First-principles data

[PBE+D4] trigonal cesium antimony bromide: E_f = -1.4 eV/atom
[GGA-PBE] BiLiO2 in #166: E_f = -1.3 eV/atom